Computed values

Calculations on the (1 1 0) surface of β-cristobalite SiO₂ (I4̄2d) (slab thickness = 5.3 Å) with r2SCAN yield a mean NN distance of 1.619 angstrom, a separation of the film's two opposite outermost atomic planes of 2.044 angstrom and a smallest interatomic separation of 1.606 angstrom.
Calculations on a sheet of Pt1 S2 (P3̄m1) (N = 2 layers) with PBE+D3(BJ) yield a mean NN distance of 2.391 angstrom, a z_max − z_min of the atomic positions of 7.250 angstrom and an average interlayer spacing of 4.781 angstrom.
With PBE+D3(BJ), we obtain for a sheet of Cd1 Cl2 (R3̄m) (N = 2 layers) a mean NN distance of 2.649 angstrom, a z_max − z_min of the atomic positions of 8.812 angstrom and an average interlayer spacing of 5.902 angstrom.
Calculations on the (0 0 1) surface of orthorhombic BaCl₂ (slab thickness = 4.7 Å) with PBEsol yield a mean NN distance of 3.011 angstrom, a separation of the film's two opposite outermost atomic planes of 3.123 angstrom and a smallest interatomic separation of 3.003 angstrom.
Calculations on the (101̄1) surface of Au4 Cu1 (R3̄m) (slab thickness = 5.0 Å) with PBE yield a mean NN distance of 2.693 angstrom, a separation of the film's two opposite outermost atomic planes of 4.485 angstrom and a smallest interatomic separation of 2.610 angstrom.
Calculations on the (0 0 1) surface of Al2 Ga1 (I4/mmm) (slab thickness = 11.7 Å) with PBE yield a mean NN distance of 2.886 angstrom, a separation of the film's two opposite outermost atomic planes of 10.24 angstrom and a smallest interatomic separation of 2.830 angstrom.
With PBEsol, we obtain for the (112̄0) surface of Pb1 Se2 Sn1 (R3̄m) (slab thickness = 4.3 Å) a mean NN distance of 2.758 angstrom, a separation of the film's two opposite outermost atomic planes of 2.018 angstrom and a smallest interatomic separation of 2.732 angstrom.
With rev-vdW-DF2, we obtain for a sheet of ordered PdTe₀.₅Se₁.₅ (P2₁) (N = 2 layers) a mean NN distance of 2.485 angstrom, a z_max − z_min of the atomic positions of 5.628 angstrom and an average interlayer spacing of 3.802 angstrom.